Hf$_{4}$VC$_{5}$ (space group R$\bar{3}$m, No. 166), neutral hafnium monovacancy (v$_\text{Hf}$) (site 2 of 2), 30-site supercell, all Δμ = 0 relative to the elemental phases | DFT-r2SCAN | formation energy: 8.40 eV
ordered In$_{0.2}$Ga$_{0.8}$As (space group Cm, No. 8), neutral arsenic monovacancy (V$_\text{As}$) (site 3 of 5), 30-site supercell, all Δμ = 0 relative to the elemental phases | optB88-vdW (remark: doubtful: it includes the strain energy of another functional's geometry) | formation energy: 2.49 eV
Hf$_{2}$Ti$_{3}$Rh (space group R$\bar{3}$m, No. 166), neutral rhodium monovacancy (V$_\text{Rh}$), 24-site supercell, all Δμ = 0 relative to the elemental phases | DFT-PBEsol | formation energy: 3.64 eV
MgLaCu2Si2 (space group C2/m), neutral Mg-on-Si antisite, 24-atom cell, from the pure elements | r²SCAN+rVV10+SOC (remark: doubtful: it includes the strain energy of another functional's geometry) | formation energy: 1.47 eV
MgLa$_{2}$Rh$_{4}$Si$_{3}$ (space group P$\bar{4}$m2, No. 115), neutral native lanthanum interstitial (La$_\text{i}$), 30-site supercell, all Δμ = 0 relative to the elemental phases | r²SCAN+rVV10 (remark: doubtful: it includes the strain energy of another functional's geometry) | formation energy: 3.48 eV
Rh$_{3}$Sn$_{7}$ (space group Im$\bar{3}$m, No. 229), neutral antisite rhodium on the tin sublattice (Rh$_\text{Sn}$) (7-fold site), Rh-rich environment, 40 atoms per supercell | DFT-r2SCAN (remark: doubtful) | formation energy: -0.50 eV
ScTi$_{2}$Ru$_{3}$ (space group P4/mmm, No. 123), neutral antisite titanium on the ruthenium sublattice (Ti$_\text{Ru}$) (next to 6 Ru, 4 Sc and 4 Ti), 54-site supercell, all Δμ = 0 relative to the elemental phases | MACE-MPA-0 (machine-learned potential) | formation energy: 1.88 eV
Y$_{3}$MoC$_{3}$ (space group Cmcm, No. 63), neutral carbon monovacancy (V$_\text{C}$) (site 2 of 2), 28-site supercell, all Δμ = 0 relative to the elemental phases | DFT-r2SCAN | formation energy: 1.78 eV